Computed values

reaction Rh(cod)(Cp)* → Rh(cyclo[CCHCHCHCH])(cod)* + H* on Rh(211) precovered with 7.9 O per nm², 1.78 nm² cell, cod: 1,5-cyclooctadiene by harmonic transition-state theory on optB88-vdW//rev-vdW-DF2 (remark: the same calculation in rev-vdW-DF2 missed its lab check on clean surfaces' barriers; the surface itself rearranges; the layer rearranges into a higher form than its reference, and a lower one may exist; an adsorbate's ring lies on the surface, and has nearly left its metal; may be too fast, as any rise to the separated fragments isn't counted) -> log10 of the forward rate constant in s⁻¹ (200 °C) 4.1, log10 of the forward rate constant in s⁻¹ (300 °C) 5.9, log10 of the forward rate constant in s⁻¹ (400 °C) 7.1
Si3H8 adsorbed on Ni-terminated δ-Ni2Si(100) (axes b < a < c) precovered with 5.7 CO per nm², 1.05 nm² cell by optB88-vdW//rev-vdW-DF2 (remark: the same calculation in rev-vdW-DF2 missed its lab check on clean surfaces; the layer rearranges into a higher form than its reference, and a lower one may exist; it may split as it lands) -> adsorption energy (negative if bound) -1.46 eV
non-crystalline In–Ga–Zn oxide with [In]:[Ga]:[Zn] = 1:3:6, O atom (bonded to 1 In and 2 Zn; 2.74 Å from the defect) at an O vacancy (charge +2; the missing O was bonded to 4 Zn; nearest metals Zn at 2.1 Å, Zn at 2.6 Å, Zn at 2.8 Å, Zn at 2.9 Å and Ga at 3.5 Å) by r²SCAN (remark: not checked against measurements; a learned potential made the glass; without the cell's charged background, about 0.2 eV higher per unit of positive charge; with the core hole its sign may differ) -> initial-state O 1s binding-energy shift (relative to its element's mean in the defect-free film) 0.05 eV, initial-state O 1s binding-energy shift (relative to the same atom without the defect) 0.71 eV
HfZrO4 (space group Pc), N on O's site, on the O site with 2 Hf + 2 Zr neighbours at a mean 2.19 Å, and after taking an electron on the O site with 2 Hf + 2 Zr neighbours at a mean 2.19 Å, net spin 0 μB at charge +5 and 1 μB at charge +4, in a metastable form at charge +4 by DD-r2SCAN (remark: it has rearranged away from the named sites; one charge is never the lowest (negative U); an unsure charge correction; a lower structure may be missing; such values missed their lab check) -> vertical emission energy if radiative (electron capture at charge +5) 0.82 eV, vertical photoionization energy (electron release from charge +4) 3.51 eV
antipolar orthorhombic (Pbca) Hf0.5Zr0.5O2 with La on 6.25% of the cation sites, Gd on 6.25% of the cation sites and compensating vacancies on 3.12% of the O sites, stress-free, one quasi-random Hf14Zr14La2Gd2O62 cell by r2SCAN+rVV10 -> effective coordination number of Gd 6.9, mean bond length of Gd 2.320 Å, effective coordination number of O 3.3, mean bond length of O 2.148 Å
HF-induced splitting of Al(OH)₂(H₂O)-NH₂ (AlN model cluster) at its Al–N bond under aqueous conditions, 3 further explicit waters, etchant at 1 mol/L, a path on which the metal first binds the new group by r2SCAN-D4/SMD//B3LYP-D4 (remark: this method missed its lab check; the metal has fewer neighbors than in many solids, so may react far more easily than its film; the metal may hold too few waters; ωB97M-V's barriers on metals are below measured ones) -> Gibbs energy barrier at 25 °C (largest rise from the reactants or any minimum reached first) 33.3 kJ/mol, log10 of the Eyring rate per bond in s⁻¹ (25 °C, 1 mol/L of etchant) 7.0
α-PbO2-type TiO2 with 2 Y for Ti and 1 Mo for Ti in 16 formula units, lowest arrangement found, stress-free, space group P1 by r2SCAN+rVV10 (remark: not checked against measurements; the α-PbO2-type cell is partly reconstructed; the α-PbO2-type cell's phonons weren't tested) -> shortest lattice constant 4.630 Å, middle lattice constant 4.986 Å, longest lattice constant 5.536 Å, volume per formula unit 31.93 Å³, largest displacement from an ideal site 0.53 Å
a-InZnO (In:Zn = 1:5), Zn atom (with a share of the trapped electrons; neighbours O at 1.94, 1.98 and 1.99 Å; nearest metal In at 2.72 Å; 2.77 Å from the defect) at interstitial H (charge -1; as a hydroxyl; nearest metals Zn at 2.4 Å, Zn at 2.4 Å, Zn at 2.6 Å, Zn at 2.8 Å and In at 2.9 Å) by r2SCAN ΔSCF (remark: not checked against measurements; a learned potential made the glass; it may ionize in a larger cell; metals trap two of the electrons, and in HSE06 such forms are almost never as stable as charge +1; without the cell's charged background, about 0.2 eV higher per unit of positive charge) -> core-level Zn 2p binding-energy shift (relative to its element's mean in the defect-free film) -0.28 eV